r2SCAN+U predicts that the potassium plutonium chloride K2PuCl6 (C2/m, #12) has a first-neighbor distance r(Pu–Cl) of 2.60 Å and a first-neighbor distance r(K–Cl) of 3.14 Å.

DFT (r2SCAN) predicts that Mg3Pt3Zn2 (Immm) has a first-neighbor distance r(Pt–Zn) of 2.65 Å and a first-neighbor distance r(Mg–Pt) of 2.73 Å.

DFT (r2SCAN) gives Ir8In intermetallic (I4/mmm, #139) a shortest Ir–Ir bond length of 2.63 Å and a first-neighbor distance r(Ir–In) of 2.77 Å.

DFT (r2SCAN) gives the potassium titanium sulfide KTi5S8 (C2/m, #12) a first-neighbor distance r(Ti–S) of 2.38 Å and a first-neighbor distance r(K–S) of 3.37 Å.